First-principles data

With transition-state theory on optB88-vdW//r2SCAN+rVV10 (no better than guessing on published processes), we obtain for the initial uptake of (cyclopentadienyl)tris(dimethylamido)hafnium after the inhibitor trimethoxy(propyl)silane (100 Pa; a layer with a one-molecule gap in each cell wherever it stays) on bare W(110) versus amorphous SiO2 with 4.1 OH per nm² (precursor at 10 Pa) (remark: r2SCAN+rVV10 missed its lab check on sticking probabilities; first steps on ideal surfaces, not a film's selectivity; one patch of a glass that a learned potential made; the slab has a lower form; this approach missed its lab check on selectivity) a log10 of the uptake rate ratio of W(110) to SiO2 at 150 °C of 0.0.